DFT results

r2SCAN gives the (010) surface of orthorhombic NiGe (Pnma) (8.6 Å film) a surface energy per unit area of 1.63 J m⁻².
r2SCAN gives the (110) surface of cubic TiNbRu2 (Fm-3m) (4.4 Å thick film) (remark: doubtful: it includes the strain energy of another functional's geometry) a surface energy per unit area of 2.22 J m⁻².
vdW-DF-C09 gives the (010) surface of monoclinic In2GaAs3 (Cc) (6.3 Å thick film) (remark: doubtful: it includes the strain energy of another functional's geometry) a surface energy per unit area of 0.72 J m⁻².
PET-OMat-S (machine-learned potential) gives the (10-10) surface of trigonal HfZr2CN2 (P-3m1) (11.2 Å thick film) a surface energy per unit area of 2.53 J m⁻².
LDA predicts that the (11-20) surface of rhombohedral InF3 (R-3c) (10.8 Å thick film) (remark: doubtful: it includes the strain energy of another functional's geometry) has a surface energy per unit area of 0.88 J m⁻².
PBE gives the (110) surface of monoclinic ordered TiSi0.5Ge0.5 (P2/m) (4.5 Å thick film) a surface energy per unit area of 1.18 J m⁻².
PBEsol gives the (100) surface of orthorhombic ordered InP0.4Sb0.6 (Imm2) (8.9 Å thick film) a surface energy per unit area of 0.48 J m⁻².
In the lab, GaP (zinc-blende, F-43m) shows a surface energy of 1.9 J/m² ((110) face). PBEsol+D3(BJ) predicts that the (11-20) surface of wurtzite GaP (P63mc) (3.8 Å film) has a surface energy per unit area of 0.92 J m⁻².